Relaxed structures from a DFT study of the ligand transfer F* + HI → I* + HF, which hands I to a top In atom (originally bonded to 6 F) on InF3(01-12)

They can include metastable forms and reference structures, such as a clean host or a free molecule. Learned potentials proposed many of the starting structures, and made any amorphous part.

A slab (F72HIIn24), relaxed in r2SCAN+rVV10 with the first 24 atoms held:
98
Lattice="11.4597 0 0 5.7299 10.2496 0 0 0 25" pbc="T T F"
F 4.925 1.24 6.003
F 10.655 1.24 6.003
F 7.801 6.435 6
F 13.531 6.436 6
F 10.554 8.828 6.565
F 16.284 8.828 6.565
F 7.689 9.105 6.56
F 13.419 9.105 6.56
F 5.389 3.709 6.727
F 11.118 3.709 6.727
F 2.524 3.971 6.723
F 8.254 3.971 6.723
In 0.406 0.037 7.272
In 6.136 0.037 7.272
F 1.966 1.437 7.312
F 7.696 1.437 7.312
In 3.796 2.465 7.317
In 9.526 2.465 7.317
In 6.662 5.218 7.319
In 12.392 5.218 7.319
F 4.825 6.239 7.313
F 10.555 6.239 7.314
In 9 7.645 7.278
In 14.73 7.645 7.277
F 4.725 0.991 8.481
F 10.455 0.991 8.481
F 7.567 6.712 8.466
F 13.297 6.717 8.465
F 9.632 8.361 9.129
F 15.353 8.386 9.12
F 6.768 9.571 9.116
F 12.496 9.577 9.122
F 3.72 3.343 9.195
F 9.451 3.34 9.2
F 6.617 4.302 9.186
F 12.333 4.336 9.21
F 5.822 6.749 10.491
F 3.01 0.86 10.595
F 8.733 0.864 10.617
F 8.787 5.899 10.634
F 11.566 6.75 10.555
F 5.954 1.757 10.697
F 11.673 1.755 10.704
F 14.499 5.909 10.66
In 4.088 2.557 11.096
In 9.811 2.56 11.104
In 6.93 5.107 11.096
In 9.785 7.645 11.097
In 15.515 7.655 11.073
In 6.941 10.234 11.089
In 12.662 10.23 11.1
In 12.659 5.092 11.151
F 7.922 8.455 11.484
F 13.657 8.461 11.498
F 5.091 4.293 11.59
F 10.822 4.273 11.65
F 10.864 9.344 11.58
F 16.599 9.35 11.564
F 2.3 3.415 11.664
F 8.033 3.45 11.668
F 4.279 1.792 13.041
F 7.228 5.934 13.004
F 4.476 6.921 12.98
F 10.135 6.884 13.016
F 1.384 0.643 13.061
F 7.088 0.642 13.076
F 9.972 1.84 13.07
F 12.929 5.846 13.078
F 6.356 3.499 13.737
F 9.157 9.236 13.725
F 14.894 9.29 13.706
F 12.132 3.441 13.84
F 3.404 4.05 14.654
F 9.011 3.997 14.844
In 4.373 7.81 14.846
In 4.874 2.583 14.866
In 10.569 2.578 14.912
In 7.195 5.035 14.873
In 10.083 7.759 14.896
F 6.22 8.784 14.868
F 11.9 8.808 14.91
In 7.75 10.214 14.916
In 13.46 10.197 14.927
In 12.971 4.977 14.996
F 14.218 6.603 15.355
F 5.609 6.284 15.521
F 11.371 6.276 15.519
F 8.475 6.532 15.49
F 6.174 1.144 15.635
F 11.901 1.114 15.635
F 9.012 1.42 15.649
F 3.287 1.467 15.618
F 6.011 3.832 16.194
F 11.608 3.801 16.25
F 8.962 9.018 16.199
F 14.704 9.018 16.19
H 4.242 4.955 17.375
I 2.767 4.495 17.875

A slab (F72HIIn24), relaxed in r2SCAN+rVV10 with the first 24 atoms held:
98
Lattice="11.4597 0 0 5.7299 10.2496 0 0 0 25" pbc="T T F"
F 4.925 1.24 6.003
F 10.655 1.24 6.003
F 7.801 6.435 6
F 13.531 6.436 6
F 10.554 8.828 6.565
F 16.284 8.828 6.565
F 7.689 9.105 6.56
F 13.419 9.105 6.56
F 5.389 3.709 6.727
F 11.118 3.709 6.727
F 2.524 3.971 6.723
F 8.254 3.971 6.723
In 0.406 0.037 7.272
In 6.136 0.037 7.272
F 1.966 1.437 7.312
F 7.696 1.437 7.312
In 3.796 2.465 7.317
In 9.526 2.465 7.317
In 6.662 5.218 7.319
In 12.392 5.218 7.319
F 4.825 6.239 7.313
F 10.555 6.239 7.314
In 9 7.645 7.278
In 14.73 7.645 7.277
F 4.728 0.992 8.482
F 10.462 1.002 8.485
F 7.559 6.72 8.463
F 13.288 6.72 8.462
F 9.635 8.37 9.123
F 15.359 8.371 9.125
F 6.765 9.602 9.136
F 12.493 9.572 9.121
F 3.713 3.327 9.205
F 9.436 3.336 9.199
F 6.615 4.302 9.186
F 12.352 4.3 9.186
F 5.833 6.751 10.516
F 11.569 6.753 10.51
F 3.011 0.857 10.624
F 8.733 0.857 10.614
F 8.785 5.897 10.616
F 14.515 5.9 10.613
F 5.95 1.748 10.714
F 11.681 1.746 10.743
In 4.087 2.553 11.113
In 9.813 2.554 11.099
In 6.937 5.098 11.097
In 12.668 5.098 11.099
In 9.79 7.637 11.08
In 15.517 7.641 11.085
In 6.945 10.222 11.135
In 12.663 10.221 11.098
F 7.927 8.434 11.473
F 13.653 8.448 11.48
F 5.094 4.29 11.587
F 10.815 4.297 11.562
F 10.869 9.33 11.595
F 16.597 9.334 11.588
F 2.314 3.449 11.691
F 8.038 3.442 11.679
F 7.246 5.889 13.012
F 12.994 5.903 13.009
F 4.404 6.843 12.99
F 10.18 6.847 12.98
F 1.436 0.624 13.104
F 7.106 0.631 13.075
F 4.262 1.825 13.073
F 9.951 1.835 13.067
F 12.025 3.512 13.715
F 9.118 9.169 13.734
F 14.865 9.198 13.714
F 6.321 3.47 13.752
F 6.191 8.716 14.655
In 4.871 2.537 14.927
In 10.593 2.575 14.899
F 3.332 3.963 14.898
F 9.047 3.984 14.912
In 7.201 4.988 14.884
In 12.958 4.979 14.871
In 4.358 7.729 14.865
In 10.109 7.715 14.859
F 11.952 8.733 14.867
In 13.474 10.168 14.917
In 7.722 10.111 14.985
F 5.619 6.231 15.503
F 11.354 6.202 15.483
F 8.47 6.515 15.462
F 14.214 6.507 15.474
F 11.853 1.073 15.577
F 3.299 1.362 15.632
F 9.039 1.388 15.642
F 6.175 1.07 15.65
F 11.83 3.744 16.189
F 6.065 3.757 16.206
F 9.077 8.953 16.216
F 14.723 8.987 16.201
H 16.43 9.774 17.828
I 6.443 9.136 18.036

A slab (F72HIIn24), relaxed in r2SCAN+rVV10 with the first 24 atoms held:
98
Lattice="11.4597 0 0 5.7299 10.2496 0 0 0 25" pbc="T T F"
F 4.925 1.24 6.003
F 10.655 1.24 6.003
F 7.801 6.435 6
F 13.531 6.436 6
F 10.554 8.828 6.565
F 16.284 8.828 6.565
F 7.689 9.105 6.56
F 13.419 9.105 6.56
F 5.389 3.709 6.727
F 11.118 3.709 6.727
F 2.524 3.971 6.723
F 8.254 3.971 6.723
In 0.406 0.037 7.272
In 6.136 0.037 7.272
F 1.966 1.437 7.312
F 7.696 1.437 7.312
In 3.796 2.465 7.317
In 9.526 2.465 7.317
In 6.662 5.218 7.319
In 12.392 5.218 7.319
F 4.825 6.239 7.313
F 10.555 6.239 7.314
In 9 7.645 7.278
In 14.73 7.645 7.277
F 4.728 0.992 8.482
F 10.463 1.003 8.486
F 7.559 6.719 8.463
F 13.288 6.72 8.461
F 9.635 8.37 9.123
F 15.359 8.371 9.124
F 6.764 9.603 9.137
F 12.492 9.572 9.121
F 3.713 3.327 9.205
F 9.436 3.336 9.199
F 6.615 4.301 9.185
F 12.353 4.3 9.186
F 5.832 6.75 10.515
F 11.569 6.752 10.51
F 3.01 0.856 10.624
F 8.732 0.856 10.613
F 8.784 5.896 10.616
F 14.514 5.899 10.61
F 5.95 1.747 10.713
F 11.681 1.745 10.746
In 4.086 2.552 11.113
In 9.813 2.553 11.098
In 6.935 5.096 11.097
In 12.668 5.097 11.099
In 9.79 7.636 11.08
In 15.516 7.64 11.084
In 6.945 10.221 11.138
In 12.662 10.22 11.098
F 7.927 8.433 11.473
F 13.652 8.446 11.477
F 5.092 4.289 11.586
F 10.814 4.298 11.559
F 10.868 9.329 11.596
F 16.597 9.332 11.589
F 2.314 3.448 11.691
F 8.038 3.442 11.68
F 7.245 5.888 13.012
F 12.997 5.903 13.009
F 4.404 6.839 12.988
F 10.181 6.847 12.98
F 1.438 0.619 13.108
F 7.106 0.629 13.075
F 4.261 1.822 13.072
F 9.947 1.836 13.067
F 12.021 3.516 13.712
F 9.116 9.168 13.739
F 14.862 9.192 13.711
F 6.318 3.469 13.75
F 6.188 8.716 14.655
In 4.87 2.533 14.926
In 10.591 2.578 14.895
F 3.332 3.962 14.895
F 9.044 3.982 14.91
In 7.198 4.986 14.883
In 12.959 4.978 14.871
In 4.356 7.725 14.863
In 10.11 7.714 14.86
F 11.954 8.731 14.867
In 13.476 10.167 14.917
In 7.72 10.107 14.994
F 5.619 6.23 15.505
F 11.354 6.198 15.481
F 8.47 6.514 15.459
F 14.214 6.504 15.478
F 6.177 1.071 15.649
F 11.85 1.076 15.569
F 3.298 1.361 15.635
F 9.039 1.388 15.643
F 11.83 3.742 16.187
F 6.066 3.754 16.205
F 9.085 8.95 16.22
F 14.726 8.986 16.199
H 16.447 9.827 17.806
I 6.46 9.194 18.029

A slab (F72HIIn24), relaxed in r2SCAN+rVV10 with the first 24 atoms held:
98
Lattice="11.4597 0 0 5.7299 10.2496 0 0 0 25" pbc="T T F"
F 4.925 1.24 6.003
F 10.655 1.24 6.003
F 7.801 6.435 6
F 13.531 6.436 6
F 10.554 8.828 6.565
F 16.284 8.828 6.565
F 7.689 9.105 6.56
F 13.419 9.105 6.56
F 5.389 3.709 6.727
F 11.118 3.709 6.727
F 2.524 3.971 6.723
F 8.254 3.971 6.723
In 0.406 0.037 7.272
In 6.136 0.037 7.272
F 1.966 1.437 7.312
F 7.696 1.437 7.312
In 3.796 2.465 7.317
In 9.526 2.465 7.317
In 6.662 5.218 7.319
In 12.392 5.218 7.319
F 4.825 6.239 7.313
F 10.555 6.239 7.314
In 9 7.645 7.278
In 14.73 7.645 7.277
F 4.729 0.996 8.48
F 10.45 0.986 8.478
F 7.574 6.703 8.47
F 13.289 6.715 8.465
F 9.622 8.358 9.136
F 15.357 8.379 9.12
F 6.767 9.577 9.128
F 12.494 9.575 9.119
F 3.697 3.345 9.196
F 9.483 3.346 9.203
F 6.622 4.295 9.18
F 12.339 4.3 9.19
F 11.558 6.734 10.524
F 5.84 6.772 10.501
F 2.999 0.882 10.568
F 8.742 0.876 10.625
F 8.802 5.902 10.649
F 14.531 5.909 10.607
F 5.956 1.769 10.684
F 11.688 1.751 10.699
In 4.084 2.563 11.096
In 9.835 2.568 11.113
In 6.934 5.107 11.083
In 12.691 5.099 11.088
In 9.799 7.648 11.108
In 15.523 7.66 11.083
In 6.953 10.235 11.109
In 12.664 10.243 11.09
F 13.652 8.46 11.462
F 5.081 4.308 11.553
F 7.97 8.493 11.56
F 16.616 9.348 11.584
F 10.862 9.357 11.582
F 2.307 3.442 11.723
F 8.056 3.46 11.65
F 10.904 4.24 11.703
F 4.282 1.765 13.013
F 13.01 5.905 12.991
F 7.185 5.954 12.972
F 4.416 6.911 12.997
F 10.171 6.917 13.029
F 7.077 0.637 13.065
F 1.457 0.669 13.07
F 10.018 1.822 13.067
F 6.354 3.475 13.668
F 14.872 9.275 13.684
F 9.194 9.227 13.981
F 12.069 3.492 14.187
F 3.597 4.195 14.551
F 8.986 4.048 14.653
F 6.257 8.789 14.749
In 4.892 2.569 14.83
In 7.15 5.025 14.828
F 12.05 8.571 14.831
In 13.194 5.083 14.876
In 4.419 7.855 14.853
In 13.405 10.132 14.907
In 1.969 0.045 14.983
In 10.393 2.556 14.966
In 10.162 7.636 14.974
F 11.378 6.021 15.449
F 8.449 6.5 15.444
F 3.135 1.705 15.518
F 5.629 6.304 15.5
F 14.284 6.689 15.498
F 5.987 0.953 15.558
F 11.726 1.075 15.611
F 8.736 1.503 15.611
F 6.078 3.748 16.138
F 14.786 9.119 16.173
F 10.849 3.424 16.818
F 12.99 4.2 16.766
H 11.921 3.809 16.863
I 9.092 9.083 17.207

A slab (F72HIIn24), relaxed in r2SCAN+rVV10 with the first 24 atoms held:
98
Lattice="11.4597 0 0 5.7299 10.2496 0 0 0 25" pbc="T T F"
F 4.925 1.24 6.003
F 10.655 1.24 6.003
F 7.801 6.435 6
F 13.531 6.436 6
F 10.554 8.828 6.565
F 16.284 8.828 6.565
F 7.689 9.105 6.56
F 13.419 9.105 6.56
F 5.389 3.709 6.727
F 11.118 3.709 6.727
F 2.524 3.971 6.723
F 8.254 3.971 6.723
In 0.406 0.037 7.272
In 6.136 0.037 7.272
F 1.966 1.437 7.312
F 7.696 1.437 7.312
In 3.796 2.465 7.317
In 9.526 2.465 7.317
In 6.662 5.218 7.319
In 12.392 5.218 7.319
F 4.825 6.239 7.313
F 10.555 6.239 7.314
In 9 7.645 7.278
In 14.73 7.645 7.277
F 4.732 0.999 8.485
F 10.46 0.998 8.481
F 7.554 6.721 8.461
F 13.281 6.728 8.458
F 9.625 8.364 9.133
F 15.345 8.383 9.128
F 6.75 9.587 9.141
F 12.492 9.572 9.13
F 3.716 3.357 9.184
F 9.455 3.352 9.191
F 6.624 4.299 9.181
F 12.343 4.321 9.194
F 5.854 6.782 10.52
F 2.992 0.878 10.593
F 8.728 0.887 10.571
F 8.788 5.931 10.618
F 14.501 5.941 10.618
F 11.596 6.797 10.554
F 5.964 1.767 10.7
F 11.696 1.766 10.702
In 4.093 2.564 11.077
In 9.828 2.563 11.091
In 6.944 5.105 11.084
In 12.666 5.109 11.11
In 9.801 7.661 11.106
In 15.533 7.659 11.084
In 6.935 10.24 11.128
In 12.675 10.241 11.103
F 5.085 4.315 11.546
F 7.961 8.496 11.548
F 10.817 4.309 11.579
F 13.734 8.537 11.611
F 10.87 9.37 11.594
F 16.588 9.361 11.619
F 2.325 3.461 11.665
F 8.06 3.461 11.674
F 4.243 1.82 13.019
F 10.019 1.792 13.025
F 7.23 5.873 12.998
F 12.97 5.901 13.018
F 4.406 6.889 12.995
F 10.139 6.882 13.015
F 1.381 0.642 13.108
F 7.184 0.681 13.061
F 6.316 3.43 13.675
F 12.085 3.464 13.727
F 9.17 9.233 13.914
F 14.911 9.208 14.218
F 11.964 8.663 14.604
F 6.319 8.599 14.676
F 9.177 4.005 14.759
F 3.431 4.161 14.783
In 7.291 4.874 14.825
In 10.618 2.514 14.88
In 4.804 2.604 14.859
In 12.97 4.982 14.881
In 4.506 7.581 14.935
In 10.144 7.681 14.931
In 7.66 10.18 14.988
In 13.286 10.237 14.971
F 8.482 6.45 15.413
F 3.062 1.638 15.488
F 5.68 6.017 15.495
F 11.379 6.151 15.54
F 14.181 6.582 15.481
F 5.841 0.969 15.575
F 8.913 1.477 15.556
F 11.697 0.935 15.657
F 6.191 3.6 16.141
F 11.882 3.671 16.172
F 15.748 8.447 16.835
F 13.68 9.398 16.847
H 14.721 8.922 16.912
I 9.074 9.038 17.2

A slab (F71IIn24), relaxed in r2SCAN+rVV10 with the first 24 atoms held:
96
Lattice="11.4597 0 0 5.7299 10.2496 0 0 0 25" pbc="T T F"
F 4.925 1.24 6.003
F 10.655 1.24 6.003
F 7.801 6.435 6
F 13.531 6.436 6
F 10.554 8.828 6.565
F 16.284 8.828 6.565
F 7.689 9.105 6.56
F 13.419 9.105 6.56
F 5.389 3.709 6.727
F 11.118 3.709 6.727
F 2.524 3.971 6.723
F 8.254 3.971 6.723
In 0.406 0.037 7.272
In 6.136 0.037 7.272
F 1.966 1.437 7.312
F 7.696 1.437 7.312
In 3.796 2.465 7.317
In 9.526 2.465 7.317
In 6.662 5.218 7.319
In 12.392 5.218 7.319
F 4.825 6.239 7.313
F 10.555 6.239 7.314
In 9 7.645 7.278
In 14.73 7.645 7.277
F 4.722 0.99 8.481
F 10.467 1.001 8.485
F 7.562 6.715 8.465
F 13.285 6.722 8.461
F 9.623 8.367 9.132
F 15.355 8.373 9.125
F 6.769 9.592 9.136
F 12.491 9.577 9.123
F 3.719 3.347 9.192
F 9.449 3.336 9.201
F 6.612 4.303 9.184
F 12.351 4.302 9.186
F 5.839 6.776 10.519
F 11.576 6.762 10.524
F 2.997 0.876 10.605
F 8.743 0.865 10.615
F 8.785 5.925 10.634
F 14.519 5.909 10.608
F 5.965 1.765 10.681
F 11.683 1.755 10.746
In 4.098 2.561 11.089
In 9.818 2.564 11.111
In 6.934 5.111 11.087
In 12.676 5.099 11.096
In 9.805 7.654 11.098
In 15.513 7.652 11.091
In 6.944 10.23 11.126
In 12.666 10.237 11.097
F 13.65 8.459 11.481
F 5.092 4.301 11.58
F 10.823 4.307 11.578
F 7.97 8.489 11.56
F 16.603 9.341 11.583
F 10.86 9.367 11.594
F 2.323 3.446 11.679
F 8.043 3.461 11.663
F 4.292 1.791 13.021
F 7.213 5.904 12.995
F 12.996 5.887 13.008
F 4.397 6.861 12.996
F 10.186 6.925 13.02
F 1.382 0.602 13.122
F 7.12 0.656 13.064
F 9.946 1.86 13.085
F 6.366 3.453 13.715
F 12.044 3.457 13.729
F 14.893 9.221 13.709
F 9.155 9.229 13.959
F 3.432 4.052 14.728
F 12.039 8.667 14.789
In 4.884 2.543 14.863
In 10.571 2.594 14.93
F 9.059 4.025 14.922
In 13.002 4.934 14.856
In 7.187 4.993 14.862
In 4.316 7.722 14.883
In 10.176 7.694 14.947
F 6.138 8.745 14.871
In 13.476 10.177 14.906
In 7.646 10.197 15.022
F 8.441 6.539 15.38
F 3.186 1.553 15.534
F 11.377 6.117 15.469
F 5.596 6.218 15.49
F 14.202 6.482 15.513
F 6.098 1.013 15.601
F 8.968 1.443 15.629
F 11.758 1.066 15.679
F 6.073 3.735 16.169
F 11.888 3.71 16.196
F 14.68 8.984 16.193
I 9.081 9.021 17.234
